We ran r2SCAN+rVV10 on r2SCAN geometries on the recoil ejection of SiBr from the surface of Br-modified Si(100) (1.7 Br atoms/nm² added to the clean p(2×2) buckled-dimer surface) (1.18 nm² cell, 0 K, initial velocity along the outward normal given to the whole SiBr unit, which is anchored by 3 Si-Si bonds and whose Si sits 2.08 Å below the top atom) (remark: the same calculation in r2SCAN missed its lab check on differences between elements' cohesive energies) and found that its energy to remove a neutral SiBr fragment to infinity without any relaxation is 6.24 eV.
We ran RPBE on r2SCAN+rVV10 geometries on the short-circuited Pt/o-Hf0.5Zr0.5O2/Pt heterostructure (polar Pca2_1 phase, all layers (111)-oriented) (6 cation planes thick, ordered alloy, fcc Pt strained to fit the film, abrupt single-domain model, polarization counted from cubic fluorite, with 1/2 O added and 1/2 H added for each outermost cation at its top interface, polarized toward the top interface) (remark: not checked against measurements; an electrode reconstructed; an electrode reconstructed in the reference capacitor; includes any change in the interface's reconstruction) and found that its ΔEOH relative to the stoichiometric interface, O2 and H2 references at 0 K, uncorrected is -1.65 eV per OH added.
When a defect pair of a N-on-O substitution and an O-site vacancy in alpha-aluminum(III) oxide (R-3c, rhombohedral) (spin state with total moment 0 μB for defect charge +3 and 1 μB for defect charge +2, metastable form of the defect at charge +3) is calculated with HISS (remark: this method missed its lab check), the trap level Et − Ev (3+/2+) is 1.33 eV and the trap depth Ec − Et (3+/2+) is 8.12 eV.
We ran harmonic transition-state theory on rev-vdW-DF2 on the reaction Mo(C6H6)2* → Mo(cyclo[CCHCHCHCHCH])(C6H6)* + H* on Si-terminated Mo5Si3(110) (remark: this method missed its lab check on barriers) and found that its log10 of the rate constant of the forward reaction in s⁻¹ at 200 °C is 6.5, its log10 of the rate constant of the forward reaction in s⁻¹ at 300 °C is 7.6, its log10 of the rate constant of the forward reaction in s⁻¹ at 400 °C is 8.3, its log10 kb (s⁻¹ per site, unit coverages) at 300 °C is -10.1 and its log10 γ at 300 °C, γ = reaction probability per gas-surface collision is -0.3.
When the recoil ejection of O from the surface of monoclinic HfO2(001) fluorinated with 7.6 bridging F/nm² (cell 1.06 nm², 0 K, O lying 0.21 Å below the highest atom (2 O-Hf bonds to the surface) recoiling with 13.11 eV at 25° from the outward normal, azimuth random and open, single trajectory) is calculated with r2SCAN molecular dynamics, the maximum attractive force on the departing O atom is 6.40 eV/Å, the height of the O atom above its initial position when the force peaks is 0.88 angstrom, the outgoing angle θ_out measured from the normal as the O gets clear of the surface is 61 °, the in-plane kinetic energy of O on leaving the surface is 2.15 eV, the slab kinetic energy as the O atom clears the surface is 0.40 eV and the largest displacement of any substrate atom when the oxygen atom breaks free of the surface is 0.23 angstrom.
When P in an interstitial position in orthorhombic MoN (molybdenum mononitride) (Pnma, orthorhombic) (energetically most favorable site, P supplied by PH3 precursor, H2 given off) is calculated with PBEsol on rescaled r2SCAN geometries (remark: not checked against measurements; the defect's cell may have distorted, which slightly raises its energy; the small cell strains the interstitial, raising its energy), the heat of solution without zero-point correction is 4.55 eV and the E_sol incl. r2SCAN ZPE is 4.40 eV.
We ran HSE06 on Ge on Al's site next to Li on Al's site in wurtzite AlN (P63mc) (charge 0, spin 1/2, about Cs symmetry, nucleus: N with 4 Al at 1.89 to 1.91 Å, 2.88 Å from the atom with the most spin, mean of 2 alike) and found that its ¹⁴N isotropic hyperfine coupling constant is 3.55 MHz, its ¹⁴N anisotropic hyperfine constant b (A∥ = a + 2b) is 2.51 MHz, its e²Qq/h (¹⁴N) is 0.20 MHz, its electric field gradient asymmetry parameter is 0.45, its Voronoi spin population of the atom is 0.043 electrons and its s contribution to the site's PAW-sphere spin magnetisation is 0.002 electrons.
When cyclo[CH2CH2CH2CH2CH2CH2CH2CH]* → cyclo[CH2CH2CH2CH2CH2CH2CHCH]* + H* on Rh(100) is calculated with harmonic transition-state theory on r2SCAN+rVV10//rev-vdW-DF2 (remark: the same calculation in rev-vdW-DF2 missed its lab check on barriers), the log10 of the rate constant of the forward reaction in s⁻¹ at 200 °C is 11.3, the log10 of the rate constant of the forward reaction in s⁻¹ at 300 °C is 11.6, the log10 of the rate constant of the forward reaction in s⁻¹ at 400 °C is 11.8 and the log10 kb (s⁻¹ per site, unit coverages) at 300 °C is 4.2.